Task: estimate the HSE06 hybrid DFT result for Si hopping along Si³⁺-Ge(for O)-Si⁴⁺ at a Si(001)/SiO2 interface, model A (across 1: Si-O-Si 118°).
Answer: defect formation energy E_form, taking the atom in crystalline silicon as the reference 2.65 eV, ΔE of the hop -0.538 eV and diffusion barrier 0.259 eV

Task: estimate the PET-MAD (a learned potential) result for O/W(110) at +8% strain.
Answer: O adatom adsorption energy (1/4 ML) -5.08 eV, ΔE_ads(O, 1/4 → 1/2 ML) -4.98 eV, incremental adsorption energy of O from 1/2 to 1 ML coverage -4.49 eV and O–surface stretching frequency at 1/4 ML 449 cm-1

Task: estimate the PET-MAD (a learned potential, unrelaxed) result for an amorphous Ti0.33Si0.67 contact on Si (sample 4) with In in place of the Si atom at site 14 in the film (adjacent to 6 Ti and 2 Si).
Answer: bulk-to-site segregation energy 0.0684 eV

Q: What does PET-MAD (a learned potential) give for the second variant of the (10-15) grain boundary in ruthenium with the atom at its most crowded site removed?
A: The segregation energy normalised per defect is -0.732 eV, the grain boundary energy (GBE) is 2.41 J/m^2 and the GB expansion e_GB is 0.390 Å.

Task: estimate the OrbMol (a learned potential, on PBE0 structures) result for the insertion of Si(OH)2 into H3Si-OH.
Answer: prereactive complex binding energy 16.64 kJ mol⁻¹, ΔE‡ for insertion 45.95 kJ mol⁻¹ and energy change of the reaction -137.34 kJ mol⁻¹

Q: What does PET-MAD (a learned potential) give for O hopping along Pb(for Si⁰)-Si³⁺-CH2(for O) at a Si(111)/SiO2 interface, model A (entry 45: Si-Si 2.36 Å, Si-O-Si 141°)?
A: The ΔE of the hop is 1.05 eV and the diffusion barrier is 3.63 eV.

Q: What does HSE06 give for an oxygen adlayer on Pt(111)?
A: The O adatom adsorption energy (1/4 ML) is -1.10 eV, the ΔE_ads(O, 1/4 → 1/2 ML) is -0.64 eV and the incremental adsorption energy of O from 1/2 to 1 ML coverage is 0.649 eV.

Q: What does PET-MAD (a learned potential) give for a Σ13(320) grain boundary in rhodium with sulfur replacing the host atom at the compressed site?
A: The segregation energy normalised per defect is -1.05 eV, the grain boundary energy (GBE) is 0.774 J/m^2 and the GB expansion e_GB is 0.669 Å.